Calculated properties

compound	symmetry	case	functional	remark	result
β-Si₃N₄ (0001) with surface densities of 6.0 nm⁻² for NH₂ and 6.0 nm⁻² for NH	-	N atom (in H5N2Si; bonded to 2 H and N) of the adsorbed product of the step N-SiH2Cl* + N2H4 → N-SiH2(NHNH2)* + HCl (earlier: SiH2Cl2 binds at N-H and loses Cl as HCl), coverage 0.67 per nm²	PBEsol ΔSCF on r2SCAN+rVV10 geometries	not checked against measurements; the product may have lower forms	N 1s core-electron binding energy shift (ΔCEBE) relative to N bound to 2 H and N in an isolated N₂H₄ molecule -1.88 eV
Si₃N₄/Al₀.₂₅Ga₀.₇₅N structure with polar interfaces	-	N atom (bonded to 3 Ga at 1.84 to 1.85 Å; 0.0 Å from the defect's centre; 1.0 Å into the Al0.25Ga0.75N from the interface at the N face (000-1) of Al0.25Ga0.75N) at an N dangling bond (backed by three Ga) (charge -1; 1.0 Å into the Al0.25Ga0.75N from the interface at the N face (000-1) of Al0.25Ga0.75N) in a stack	PBEsol ΔSCF on HSE06 geometries	atoms' shifts narrowly missed their lab check; one small model of the interface	N 1s binding energy shift referenced to the average in the interior of defect-free Al₀.₂₅Ga₀.₇₅N -1.38 eV; N 1s initial-state shift with respect to the average binding energy in the interior of the Al₀.₂₅Ga₀.₇₅N without the defect -1.31 eV; N 1s CLS, final-state term (zero at the mean line inside defect-free Al₀.₂₅Ga₀.₇₅N) -0.07 eV
bare m-ZrO₂(1̄11) surface	-	N atom (bonded to 2 C and Ti; one of 2 alike) of intact adsorbed Ti(NMe2)4, coverage 0.75 per nm²	r2SCAN ΔSCF on r2SCAN+rVV10 geometries	not checked against measurements	N 1s binding energy shift relative to N bonded to 2 C and Ti in gas-phase TDMAT -0.38 eV; initial-state part of the N 1s shift (relative to N bonded to 2 C and Ti in gaseous Ti(NMe2)4) 0.74 eV; final-state (screening) part of the N 1s shift (relative to N bonded to 2 C and Ti in gaseous Ti(NMe2)4) -1.12 eV
adsorbate-free Pt(111)	-	N atom (bonded to 2 C, and to Pt of the surface) of intact adsorbed pyridine, coverage 0.94 per nm²	PBEsol ΔSCF on r2SCAN+rVV10 geometries	not checked against measurements	core-level N 1s binding-energy shift (relative to N bonded to 2 C in gaseous pyridine, after adding the adsorbate-free surface's work function) -0.81 eV
SiO2 on Si3N4	-	N atom (bonded to 1 H at 1.01 Å, 1 P at 1.70 Å and 1 Si at 1.73 Å; bonded to the added P; 0.5 Å into the amorphous Si3N4 from the interface) at a Si dangling bond (backed by three N) with P in place of the Si (charge 0; 2.1 Å into the amorphous Si3N4 from the interface) in a stack	r2SCAN ΔSCF on HSE06 geometries	atoms' shifts narrowly missed their lab check; one small model of the interface	N 1s BE shift vs. the same atom without the defect 0.23 eV
(101) surface of α-cristobalite SiO₂ with a single-silanol density of 4.9 nm⁻²	-	N atom (in C6H16HfN2O; bonded to 2 C and Hf; N-C 1.44 to 1.45 Å, N-Hf 2.16 Å) of the adsorbed product of the step O-Hf(NEtMe)3* + O → O-HfO(NEtMe)2* + NEtMe (earlier: Hf(NEtMe)4 binds at O-H and loses NEtMe as HNEtMe), coverage 0.61 per nm²	r2SCAN ΔSCF on r2SCAN+rVV10 geometries	not checked against measurements; the product may have lower forms; less sure, as electrons probably drifted into a level that the hole pulls down; about the mean of a spin-split line	N 1s core-level shift relative to N bonded to 2 C and one Hf in gas-phase Hf(NEtMe)4 0.99 eV; contribution of final-state effects to the N 1s XPS shift relative to nitrogen bonded to 2 C and Hf in gaseous tetrakis(ethylmethylamido)hafnium -1.94 eV
hydroxylated α-Al2O3(0001), with 5.1 terminal OH and 5.1 bridging OH per nm²	-	N atom (in C9H24HfN3; bonded to 2 C and Hf; one of 3 alike) of the adsorbed product of the step O-H* + Hf(NEtMe)4 → O-Hf(NEtMe)3* + HNEtMe, coverage 0.73 per nm²	r2SCAN ΔSCF on r2SCAN+rVV10 geometries	not checked against measurements; the product may have lower forms	N 1s core-level shift relative to N bonded to 2 C and one Hf in gas-phase Hf(NEtMe)4 -0.31 eV; initial-state N 1s CLS (ref. N bound to 2 C and Hf in TEMAH gas) 0.23 eV; contribution of final-state effects to the N 1s XPS shift relative to nitrogen bonded to 2 C and Hf in gaseous tetrakis(ethylmethylamido)hafnium -0.54 eV
Si₃N₄/GaN structure with polar interfaces	-	N atom (bonded to 2 Si at 1.65 to 1.66 Å with an angle of 142°; 3.3 Å from the defect's centre; 2.1 Å into the amorphous Si3N4 from the interface at the N face (000-1) of GaN) at an N vacancy (charge +1; 5.3 Å into the amorphous Si3N4 from the interface at the N face (000-1) of GaN) in a stack	PBEsol ΔSCF on HSE06 geometries	atoms' shifts narrowly missed their lab check; one small model of the interface; includes a wider rearrangement of the stack; atoms move off their sites; a bond of the stack has broken	N 1s BE shift vs. the same atom without the defect -1.92 eV; N 1s chemical shift due to initial-state effects, relative to the same atom in the defect-free system -1.84 eV; N 1s ΔBE, final-state part (with defect minus without, same atom) -0.08 eV
clean AlN(101̄0)	-	N atom (in C6H18N3Ti; bonded to 2 C and Ti, and to Al of the surface; one of 2 alike) of the adsorbed product of the step Ti(NMe2)4 → Ti(NMe2)3* + NMe2*, coverage 1.08 per nm²	PBEsol ΔSCF on r2SCAN+rVV10 geometries	not checked against measurements; the product may have lower forms	N 1s binding energy shift relative to N bonded to 2 C and Ti in gas-phase TDMAT 0.63 eV
SiO₂/GaN structure with polar interfaces	-	N atom (bonded to 1 Si at 1.77 Å and 3 Ga at 1.94 to 2.00 Å; bonded to the added Si; 1.5 Å into the GaN from the interface at the Ga face (0001) of GaN) at a Ga dangling bond (backed by three N) with Si in place of the Ga (charge +1; spin moment 1 μB; 0.8 Å into the GaN from the interface at the Ga face (0001) of GaN) in a stack	PBEsol ΔSCF on HSE06 geometries	atoms' shifts narrowly missed their lab check; one small model of the interface; the mean of any spin-split line	N 1s binding energy shift referenced to the average in the interior of defect-free GaN 0.60 eV
clean InP(110)	-	N atom (bonded to 2 C and Si, and to In of the surface) of intact adsorbed SiMe2(NMe2)2, coverage 0.68 per nm²	HSE06 ΔSCF on r2SCAN+rVV10 geometries	not checked against measurements	N 1s binding energy shift relative to N bonded to 2 C and one Si in gas-phase SiMe2(NMe2)2 0.42 eV
pseudomorphic Al₀.₂₅Ga₀.₇₅N/GaN(0001)	-	N atom (bonded to 1 H at 1.00 Å and 3 Ga at 1.96 Å; bonded to the added H; 1.4 Å into the GaN from the interface at the Ga face (0001) of GaN) at interstitial H (charge +1; 2.4 Å into the GaN from the interface at the Ga face (0001) of GaN) in a stack	HSE06 ΔSCF	atoms' shifts narrowly missed their lab check; one small model of the interface; the alloy is an ordered stand-in	N 1s binding energy shift referenced to the average in the interior of defect-free GaN 1.32 eV
TaN(001)/a-HfO₂/TaN(001) stack with 4.8 extra O atoms per nm²	-	N atom (bonded to 5 Ta at 2.11 to 2.34 Å and 1 Hf at 2.51 Å; 3.0 Å from the defect's centre; 0.4 Å outside the electrode's outer plane) at H on O's site (1.9 Å into the amorphous HfO2 from the electrode's outer plane) in a stack	PBEsol ΔSCF on r2SCAN geometries	atoms' shifts narrowly missed their lab check; one small model of the interface; the stack has a lower, rebuilt form; includes a wider rearrangement of the stack; atoms move off their sites	N 1s BE shift vs. the same atom without the defect 0.59 eV; N 1s chemical shift due to initial-state effects, relative to the same atom in the defect-free system 0.57 eV; N 1s ΔBE, final-state part (with defect minus without, same atom) 0.02 eV
amorphous HfO2 with 6.7 F per nm²	-	N atom (bonded to 3 Si, and to Hf of the surface) of intact adsorbed trisilylamine, coverage 0.84 per nm²	PBEsol ΔSCF on r2SCAN+rVV10 geometries	not checked against measurements; one small patch, and a learned potential made the glass; the surface is metastable, as it has a lower form	N 1s binding energy shift relative to N bonded to 3 Si in gas-phase SiH₃(NSi₂H₆) 0.53 eV
Si₂N₂O-on-silicon system with (001) substrate orientation	-	N atom (bonded to 3 Si at 1.69 to 1.83 Å; 3.5 Å from the defect's centre; 0.3 Å into the Si from the interface) at an N vacancy (charge +1; 3.2 Å into the amorphous Si2N2O from the interface) in a stack	r2SCAN ΔSCF on HSE06 geometries	atoms' shifts narrowly missed their lab check; one small model of the interface	N 1s BE shift vs. the same atom without the defect 0.69 eV
cubic Y₂O₃	Ia3̄	complex of substitutional fluorine on the oxygen site and substitutional nitrogen on the oxygen site, charge 0, atom: N with 4 Y at 2.20 to 2.27 Å, part of the defect	PBEsol ΔSCF on r2SCAN geometries	such values missed their lab check	N 1s core-level binding energy shift relative to substitutional N on the O site in charge state -1 0.38 eV
amorphous InGaZnO4 with 6.9 OH per nm²	-	N atom (bonded to 2 C and Hf, and to Ga of the surface) of intact adsorbed HfCp(NMe2)3, coverage 0.86 per nm²	r2SCAN ΔSCF on r2SCAN+rVV10 geometries	not checked against measurements; one small patch, and a learned potential made the glass; the surface is metastable, as it has a lower form	N 1s binding-energy shift relative to gas-phase HfCp(NMe2)3 (N bonded to 2 C and Hf), averaged over 3 atoms of this kind 0.40 eV; initial-state component of the N 1s core-level shift (CLS) with respect to N bonded to 2 C and Hf in the free HfCp(NMe2)3 molecule, averaged over the 3 such atoms 1.30 eV; screening contribution to the N 1s binding-energy shift relative to N bonded to 2 C and Hf in cyclopentadienyltris(dimethylamido)hafnium vapour, averaged over 3 such atoms -0.90 eV